- V4Co3Pd3 [Pm]: HISS (remark: doubtful: it includes the strain energy of another functional's geometry) energy of mixing ΔE_mix (reference states: V2Co3 and V2Pd3, both in space group Cmcm) -399.9 meV per atom